Computed values

When ZrB (space group Cmcm) is calculated with GGA-PBEsol, the shear sound speed (polycrystalline) is 4.483 km/s and the Debye temperature from elastic wave velocities is 623.9 K. When Mo1 Nb1 P3 Ta1 (space group #146) is calculated with r²SCAN, the a is 5.719 Å, the cell parameter along the c axis is 9.785 Å, the density is 8.318 g/cm3 and the mean nearest-neighbour distance is 2.502 Å. When Rb2BiSbO4 (space group C2) (-3% uniaxial strain along [100]) is calculated with GGA-PBEsol, the static relative permittivity is 11.0. When Al1 Bi4 In4 P1 (space group #119) is calculated with HSE, the theoretical energy gap is 0.00 eV. When Ag1 Al2 I1 S3 (space group #8) is calculated with PET-MAD-S 1.6 (machine-learned potential), the lowest ω_opt(Γ) (< 0 if imaginary) is 32.22 cm-1. When Cu4 Mg1 Mn1 S8 Si2 (space group #6) is calculated with DD-r2SCANH, the total magnetic moment per atom is 0.31 μ_B/atom. When Fe3GaSi2 (space group P6/mmm) (+1.6% biaxial strain in the (0001) plane) is calculated with GGA-PBEsol, the density of states within about 0.4 eV of the Fermi energy is 0.567 states/eV per atom, the highest Gamma-point phonon wavenumber of the calculated cell is 467.1 cm-1, the largest single-site spin moment (m_max) is 1.502 Bohr magnetons, the elastic strain energy is 8.416 meV/atom and the half-trace of the in-plane stress tensor (compression negative) is 6.108 GPa. We ran LDA on ordered In0.5Al0.5Sb0.25As0.75 (space group #115) (+0.75% uniaxial strain along [001]) and found that its cell volume per atom is 26.2 Å3/atom. When LiTiRhPb (space group F-43m) is calculated with TASK, the theoretical energy gap is 1.25 eV. When Ge2 Si1 (space group #119) (+4.5% shear strain between [001] and [110]) is calculated with PET-OMAD-S (machine-learned potential), the elastic strain energy is 7.517 meV/atom and the τ is 2.429 GPa. When C1 Rh1 V2 (space group #194) is calculated with AM05, the density of states within about 0.2 eV of the Fermi energy is 0.788 states/eV per atom. When As1 Ga1 In1 N1 (space group #160) (-2% biaxial strain in the (0001) plane) is calculated with r2SCAN+D4, the cell volume per atom is 18.3 Å3/atom.